compound & symmetry & case & method & change of the net moment by a vacancy [μB] \\
\hline
trigonal ZrSn$_2$O$_6$ & P-31m, no. 162 & neutral zirconium vacancy & r2SCAN meta-GGA & 0.00 \\